* C2H5* → CH3* + CH2* on Al/Rh-terminated RhAl(110): optB88-vdW//rev-vdW-DF2 (remark: not checked against measurements) energy change of the surface reaction, each species adsorbed on its own 0.66 eV
* *C2H5 + *O → *C2H4 + *OH on Pt(111): rev-vdW-DF2 (remark: this method missed its lab check) barrier height from the separately adsorbed reactants 1.19 eV
* aqueous cleavage of the Sn-O bond of Sn(OH)3-OZn(OH)(H2O)2 (a cluster model of an oxide of In, Ga, Zn or Sn, such as IGZO or ITO) by H2O2 (keeping its O-O bond), 3 further explicit waters, etchant at 1 mol/L, a path on which the metal first binds the new group: ωB97M-V/SMD//B3LYP-D4 (remark: this method missed its lab check; includes the metal's uptake of water; the metal may hold too few waters; forms with a further bridge, which can be much lower, were left out) ΔG(separated reactants → reactant complex) at 25 °C -86.6 kJ/mol, ΔG at 25 °C from the separated reactants to the first transition state (Sn–O bond formation with hydrogen transfer) -56.6 kJ/mol, relative free energy ΔG of IM1 at 25 °C (bond still intact, new ligand other than water at the metal centre, separated reactants taken as zero) -103.1 kJ/mol, Gibbs free energy change from the isolated reactants to the second transition state (involving 2 H transfers) at 25 °C -41.4 kJ/mol, Gibbs free energy of the second intermediate (bond intact, new non-water ligand on the metal) relative to the separated reactants at 25 °C -49.5 kJ/mol, free energy of the third transition state (Sn-O bond breaking) with respect to the isolated reactants at 25 °C -43.1 kJ/mol
* RuAl6 in Cmcm, r2SCAN structure, axes b < a < c: PBEsol ballistic-limit conductance per cross-sectional area, current crossing the (111) plane 0.324 ×10¹⁵ S/m²
* layered hexagonal (held flat) ZnO with Be on 16.7% of the cation sites, stress-free, one quasi-random Zn40Be8O48 cell: HSE06 on r2SCAN+rVV10 geometries (remark: not checked against measurements) valence band top measured from that of the wurtzite phase, using anion alignment -0.06 eV, CBM offset from the wurtzite phase with alignment at the anions 0.01 eV
* Cl/Mo(100) with 7.6 Cl atoms nm⁻² adsorbed on the originally clean surface, 0.79 nm² cell: r2SCAN+rVV10 (remark: r2SCAN+rVV10's magnetism here may be an artefact) mean Bader charge of added Cl bonded to 2 Mo -0.59 e, average Cl–Mo distance for added Cl with 2 bonded Mo neighbours 2.503 Å
* dissociative attachment of an electron to the isolated 1:1 tetrahydrofuran adduct of SnCl4 to give the SnCl4⁻ anion and free THF, thf: tetrahydrofuran: PBE0-D3(BJ)//ωB97X-D3(BJ) (remark: not checked against measurements) reaction threshold energy from thermochemistry at 0 K -2.00 eV
* OH-terminated m-HfO2(-111) (terminal OH: 2.3 nm⁻², bridging OH: 2.3 nm⁻²), surface Hf atom (bonded to 6 O, and to N of the adsorbate; 1.8 Å below the adsorbate-free surface's top heavy atom; one of 2 alike) beside the adsorbed product of the step O-Hf(C5H5)(NMe2)2* + O3 → O-Hf(C5H5)(NMe2)(NMeCH2-OOOH)* (earlier: HfCp(NMe2)3 binds at O-H and loses NMe2 as HNMe2), coverage 0.76 per nm²: PBEsol ΔSCF on r2SCAN+rVV10 geometries (remark: its lab check passed, but had no case like this; the product may have lower forms; less sure for a transition metal in a compound) EB(Hf 4f7/2) − EB(substrate Hf 4f7/2) 0.00 eV
* (101)-oriented α-cristobalite SiO2 with a single-silanol surface concentration of 4.9 × 10¹⁴ cm⁻², surface O atom (bonded to Si, and to Si of the adsorbate; 0.3 Å below the adsorbate-free surface's top heavy atom) beside the adsorbed product of the step O-Si(nPr)Cl2* + H → O-SiCl2* + C3H8 (earlier: Si(nPr)Cl3 binds at O-H and loses Cl as HCl), coverage 0.61 per nm²: r2SCAN on r2SCAN+rVV10 geometries (remark: the product may have lower forms) ground-state q_Bader(O) -1.62 e, Bader charge of O with the core hole (hole charge included) -0.93 e
* 2H-MoSe2 in P63/mmc, La on Mo's site: DD-RSH-CAM (remark: a charge may not be stable; this method missed its lab check) lower end of the stable charge-state range -3 e
* the gas-phase reaction ZrCp(NMe2)3 + H2O → ZrCp(NMe2)2(OH) + HNMe2: transition-state theory on PBE0-D3(BJ) (remark: not checked against measurements; the reactants first form a complex; the barrier from the reactants' complex may be much higher) base-10 logarithm of the per-molecule reaction rate in s⁻¹ at 200 °C and p(co-reactant) = 100 Pa 2.0, base-10 logarithm of the per-molecule reaction rate in s⁻¹ at 300 °C and p(co-reactant) = 100 Pa 1.9, base-10 logarithm of the per-molecule reaction rate in s⁻¹ at 400 °C and p(co-reactant) = 100 Pa 1.9
* H_i defect in amorphous Ga-Zn oxide, cation ratio Ga:Zn = 1:1: HISS (remark: a learned potential made the glass; not checked against measurements; in r2SCAN it would probably ionise first at some sites) standard deviation of the minimum single-jump activation energy across sites (H hopping among metals, charge -1) 0.47 eV
* GeI4 in the solid state, molecular crystal, space group Pa-3, 8 formula units per primitive cell, hypothetical packing copied from the Si analogue: r2SCAN+rVV10//rev-vdW-DF2 (remark: the same calculation in rev-vdW-DF2 missed its lab check on differences between like compounds; melting and decomposition are ignored; the crystal's vibrations may need more k-points) log₁₀(P_sat/Pa) at 25 °C 0.0, log₁₀(P_sat/Pa) at 75 °C 2.0, log₁₀(P_sat/Pa) at 125 °C 3.4, log₁₀(P_sat/Pa) at 175 °C 4.4, T_sub at a vapor pressure of 1 Torr 354 K
* amorphous oxide with a metal composition of In:Ga:Zn = 2:1:1, Ga atom (bonded to 4 O at 1.80 to 1.94 Å), defect-free, quenched sample 4: r²SCAN (remark: such values missed their lab check; a learned potential made the glass) ⁷¹Ga QCC (C_Q) -30.1 MHz, EFG tensor asymmetry 0.67
* amorphous In-Zn oxide (In:Zn = 5:1), H atom (neighbours In at 1.83 Å (which has 4 O), In at 2.06 Å (5 O), In at 2.10 Å (4 O); nearest O at 2.42 and 2.56 Å; H at 2.29 Å) at an O vacancy holding two H (charge 0; as two H on metals; the missing O was bonded to 3 In; nearest metals In at 2.0 Å, In at 2.1 Å, In at 2.3 Å, In at 2.8 Å and In at 3.3 Å): r²SCAN (remark: such values missed their lab check, which had only other elements; a learned potential made the glass; the sign means little, as η is near 1) electric quadrupole coupling constant C_Q of the ²H nucleus 0.045 MHz, EFG tensor asymmetry 0.95
* substitutional Sb on the S site in freestanding 1T-SnS2 monolayer: HSE06 (remark: such sites, shapes and spins missed their lab check) net magnetic moment from spin at q = 0 1 μ_B, nearest-neighbour Sb–Sn distance in charge state 0 2.84 Å, q_Bader(Sb), charge state 0 -0.01 e, net magnetic moment from spin at q = -1 0.0 μ_B, nearest-neighbour Sb–Sn distance in charge state -1 2.82 Å, q_Bader(Sb), charge state -1 -0.09 e